{"compound": "amorphous-phase InGaZnO4", "system": "O atom (bonded to 2 In, 1 Ga and 1 Zn; 2.59 Å from the defect) at an O vacancy (charge +2; the missing O was bonded to 2 Ga and 1 Zn; nearest metals Zn at 2.1 Å, Ga at 2.4 Å, Zn at 2.9 Å, Ga at 2.9 Å and In at 3.1 Å)", "method": "LAK on r2SCAN geometries", "remark": "such values missed their lab check; a learned potential made the glass", "¹⁷O quadrupole coupling C_Q (eQV_zz/h) [MHz]": -2.02}
{"compound": "gas-phase formation of W(CH3O)3F3 and HF from W(CH3O)2F4 and CH3OH by protonolysis", "method": "transition-state theory with Eckart tunneling on PBE0-D3(BJ)//ωB97X-D3(BJ)", "remark": "the same calculation in ωB97M-V missed its lab check on rates", "log₁₀ of the rate coefficient in cm³ molecule⁻¹ s⁻¹ at 100 °C in the high-pressure limit": -22.6, "log₁₀ of the rate coefficient in cm³ molecule⁻¹ s⁻¹ at 200 °C in the high-pressure limit": -21.0, "log₁₀ of the rate coefficient in cm³ molecule⁻¹ s⁻¹ at 300 °C in the high-pressure limit": -20.0, "log₁₀ of the rate coefficient in cm³ molecule⁻¹ s⁻¹ at 400 °C in the high-pressure limit": -19.2}
{"compound": "1T-HfS2", "space_group": "P-3m1, #164", "system": "Pt_Hf, best-case growth conditions for incorporation, μ_Pt = -0.74 eV and μ_Hf = -4.82 eV with the elemental standard states as zero", "method": "r2SCAN+rVV10 with HSE06 band edges", "remark": "not checked against measurements", "defect formation energy at the valence band maximum (q = 0) [eV]": 0.85, "defect formation energy at the valence band maximum (q = -1) [eV]": 2.56, "defect formation energy at the valence band maximum (q = -2) [eV]": 4.38, "energy of defect formation with the Fermi level at the gap centre [eV]": 0.85}
{"compound": "monoclinic P21/c HfO2 with 6.25% cation-site Sc doping and 1.56% of O sites vacant for charge compensation", "system": "in-plane lattice fixed to the polar phase's (111) plane at +3% biaxial strain, most stable orientation of this phase, one Hf30Sc2O63 special quasirandom structure", "method": "HSE06 on r2SCAN+rVV10 geometries", "remark": "not checked against measurements", "energy difference from the polar Pca2_1 film, E − E_film(Pca2_1) [meV per formula unit]": -41.2}
{"compound": "TaC", "space_group": "Fm-3m", "system": "interstitial Br, most stable site, Br takes a site of C and pushes that atom out, Br next to 6 C and 6 Ta, host C displaced off the lattice sites, Br taken from Br2 gas", "method": "r²SCAN", "remark": "not checked against measurements; the small cell strains the interstitial, raising its energy", "solution energy E_sol excluding zero-point energy [eV]": 10.45, "ZPE-corrected solution energy [eV]": 10.48}
{"compound": "NNb2", "space_group": "P-31m, #162", "system": "C_i diffusion, stable configuration: substitutional C on the N sublattice plus the ejected N atom", "method": "RPBE on rescaled r2SCAN geometries", "remark": "not checked against measurements; the lowest interstitial has a host atom off its site, which may take a high barrier to reach; in the undisturbed crystal it would dissolve less, bind to vacancies more strongly and perhaps move faster; reaching this path from the most stable site may cost more", "energy barrier to diffusion parallel to the (001) plane uncorrected for zero-point vibrations [eV]": 2.98, "Em in the (001) plane (incl. r2SCAN ZPE) [eV]": 2.95}
{"compound": "W(110), with half a layer of O in threefold hollows (2×1), after adsorbing 7.1 Cl per nm²", "system": "removal of one surface atom as W(g), 1.13 nm² cell", "method": "RPBE//r2SCAN+rVV10", "remark": "not checked against measurements; a rebuilt layer, which a real surface needn't reach; an upper bound", "minimum removal energy over the sites sampled, any ligands coming from the surface [eV]": 8.16}
{"compound": "AlGaSb2", "space_group": "P-4m2, #115", "system": "Zr_Al, alloy with an ordered atomic arrangement", "method": "r2SCAN+rVV10", "closest zirconium–antimony distance, charge state +1 [Å]": 2.81, "displacement of Zr from the lattice site in charge state +1 [Å]": 0.04, "closest zirconium–antimony distance, charge state 0 [Å]": 2.81, "displacement of Zr from the lattice site in charge state 0 [Å]": 0.06}